r²SCAN shifted to the HSE06 gap run on CuHfF6 (Fm-3m) finished: RI (long-wavelength limit) = 1.42, electronic dielectric constant = 2.01, index of refraction at 589 nm = 1.43, Abbe number (νd) = 67, direct absorption onset at α = 1 μm⁻¹ = 4.49 eV, theoretical absorption onset energy minus bandgap = 0.18 eV
r²SCAN+U+rVV10 shifted to the HSE06 gap run on K3Mn2Br5Cl2 (I4/mmm) finished: RI (long-wavelength limit) = 1.76, electronic dielectric constant = 3.11, index of refraction at 589 nm = 1.80, zero-frequency electronic birefringence Δn(0) = 0.020, birefringence at 589 nm = 0.024, Abbe number (νd) = 29
r²SCAN shifted to the HSE06 gap run on TmCuS2 (Pnma) finished: RI (long-wavelength limit) = 2.57, electronic dielectric constant = 6.62, index of refraction at 589 nm = 2.77, zero-frequency electronic birefringence Δn(0) = 0.118, birefringence at 589 nm = 0.173, Abbe number (νd) = 9.7
r²SCAN+rVV10 shifted to the HSE06 gap run on magnesium tetrafluoroborate (Mg(BF4)2) (C2/m) finished: RI (long-wavelength limit) = 1.34, electronic dielectric constant = 1.80, index of refraction at 589 nm = 1.35, zero-frequency electronic birefringence Δn(0) = 0.019, birefringence at 589 nm = 0.019, Abbe number (νd) = 160